Computed values

Compound; Space group; System; Functional; Remark; Result
CdLa2MnO6; R-3; -; PBEsol+DMFT; -; "largest paramagnetic-state d-shell local moment at long times 2.968 μ_B; highest instantaneous on-site magnetic moment of the d electrons 3.170 μ_B"
Li2PbCrO4; I-42m; -; PBEsol+DMFT; -; "largest paramagnetic-state d-shell local moment at long times 1.861 μ_B; highest instantaneous on-site magnetic moment of the d electrons 2.226 μ_B"
Mn4Fe2PbGa; P-4m2; -; PBEsol+DMFT; not the ground state; "largest paramagnetic-state d-shell local moment at long times 2.891 μ_B; highest instantaneous on-site magnetic moment of the d electrons 3.205 μ_B"
LiNi5; Cmmm; -; PBEsol+DMFT; -; "largest paramagnetic-state d-shell local moment at long times 0.336 μ_B; highest instantaneous on-site magnetic moment of the d electrons 1.023 μ_B; quasi-particle mass in units of the bare band mass 2.288"
MnCoNiAu6; Cm; -; PBEsol+DMFT; -; "largest paramagnetic-state d-shell local moment at long times 3.939 μ_B; highest instantaneous on-site magnetic moment of the d electrons 4.023 μ_B"
MnCoBi3; Cmmm; -; PBEsol+DMFT; -; "largest paramagnetic-state d-shell local moment at long times 3.790 μ_B; highest instantaneous on-site magnetic moment of the d electrons 3.890 μ_B"
Zr4NiGaN2; P-6m2; +1.5% biaxial strain in the (0001) plane; PBEsol+DMFT; -; "largest paramagnetic-state d-shell local moment at long times 0.060 μ_B; highest instantaneous on-site magnetic moment of the d electrons 1.032 μ_B; quasi-particle mass in units of the bare band mass 1.042"
NbMnAl; P63/mmc; -; PBEsol+DMFT; -; "largest paramagnetic-state d-shell local moment at long times 2.075 μ_B; highest instantaneous on-site magnetic moment of the d electrons 2.711 μ_B"
Fe6Al5Ge; Cmmm; -; PBEsol+DMFT; -; "largest paramagnetic-state d-shell local moment at long times 0.562 μ_B; highest instantaneous on-site magnetic moment of the d electrons 1.729 μ_B; quasi-particle mass in units of the bare band mass 1.606"
Sc3CrN4; P2/c; on the lattice of Sc3MoN4; PBEsol+DMFT; -; "largest paramagnetic-state d-shell local moment at long times 2.853 μ_B; highest instantaneous on-site magnetic moment of the d electrons 3.090 μ_B"
Mn3Sn2O2; R-3m; -; PBEsol+DMFT; -; "largest paramagnetic-state d-shell local moment at long times 2.155 μ_B; highest instantaneous on-site magnetic moment of the d electrons 2.712 μ_B"
ordered Ta0.5Nb0.5C; P-6m2; -; PBEsol+DMFT; -; "largest paramagnetic-state d-shell local moment at long times 0.051 μ_B; highest instantaneous on-site magnetic moment of the d electrons 1.655 μ_B; quasi-particle mass in units of the bare band mass 1.028"
Sc2Ru4GaZn; P4/mmm; -; PBEsol+DMFT; -; "largest paramagnetic-state d-shell local moment at long times 0.191 μ_B; highest instantaneous on-site magnetic moment of the d electrons 1.464 μ_B; quasi-particle mass in units of the bare band mass 1.211"
Hf2TiNiSi4; Pmm2; -; PBEsol+DMFT; -; "largest paramagnetic-state d-shell local moment at long times 0.145 μ_B; highest instantaneous on-site magnetic moment of the d electrons 1.639 μ_B; quasi-particle mass in units of the bare band mass 1.092"
Ca2CoPdZn; Imm2; -; PBEsol+DMFT; -; "largest paramagnetic-state d-shell local moment at long times 0.498 μ_B; highest instantaneous on-site magnetic moment of the d electrons 1.330 μ_B; quasi-particle mass in units of the bare band mass 1.635"
MgNi4Ga3; R-3m; at 2 GPa; PBEsol+DMFT; -; "largest paramagnetic-state d-shell local moment at long times 0.050 μ_B; highest instantaneous on-site magnetic moment of the d electrons 0.959 μ_B; quasi-particle mass in units of the bare band mass 1.220"